Task: estimate the DD-PBE0 on HSE06 geometries result for Fe replacing Si (Fe_Si) in 4H-silicon carbide (4H polytype, charge +1, spin 3/2, on the hexagonal site of Si, about C3v symmetry, nucleus: C with 4 Si at 1.88 to 1.89 Å, 4.74 Å from the atom with the most spin, mean of 3 alike) (remark: the ground state is unsure).
Answer: isotropic HFCC for ¹³C 2.28 MHz, axial component b of the carbon-13 hyperfine tensor (A∥ = a + 2b) 0.63 MHz and atomic spin population (Voronoi partitioning) 0.013 electrons